Formula; System; Functional; Remark; Lowest temperature of the ALD window (scanned from 50 to 400 °C) [°C]
thermal ALD of Ir on Ir(211) from Ir(MeCp)(chd), then HCOOH; doses: 10 Pa for 2 s then 100 Pa for 10 s, with 5 s purges, chd: 1,3-cyclohexadiene; a mean-field microkinetic model on RPBE//rev-vdW-DF2 (worse than guessing on published processes); "this model missed its lab check; every site acts as a step edge in the model; the precursor already loosens a ligand as it lands; the model has no sink for the precursor's carbon, so any that stays limits growth; near this end, the cycles swing, perhaps falsely, and their mean is taken"; 325
thermal atomic layer deposition of ruthenium on Ru(10-15) with Ru(C6H6)(CHD) as precursor and NH3 as co-reactant; doses: 10 Pa for 2 s then 100 Pa for 10 s, with 5 s purges, chd: 1,3-cyclohexadiene; a mean-field microkinetic model on RPBE//rev-vdW-DF2 (worse than guessing on published processes); "this model missed its lab check; every site acts as a step edge in the model; the precursor already loosens a ligand as it lands; the model has no sink for the precursor's carbon, so any that stays limits growth; the window has gaps"; 150